[PET-OMAD-S+D3(BJ) (machine-learned potential)] In4Ga3As7 (R3m, rhombohedral), R3m order with 29% unlike pairs: lowest ω_opt(Γ) (< 0 if imaginary) = 24.93 1/cm
[PET-OMat-S (machine-learned potential)] CuAu-ordered GaAlN2 (P-4m2), -1.5% biaxial strain in the (110) plane: atomic volume = 11.0 Å³/atom
[SevenNet-l3i5 (machine-learned potential)] Sr2ZrSnO6 (P4/mmm): G_Hill = 86.01 GPa, Young's modulus (Voigt–Reuss–Hill average) = 216.7 GPa, elastic stiffness coefficient c11 = 262.3 GPa, elastic stiffness coefficient c12 = 117.2 GPa, elastic stiffness coefficient c13 = 75.57 GPa, elastic stiffness coefficient c33 = 291.6 GPa
[PET-MAD-S 1.6 (machine-learned potential)] ordered Hg0.8Zn0.2Se (R3m, rhombohedral): lowest ω_opt(Γ) (< 0 if imaginary) = 18.24 1/cm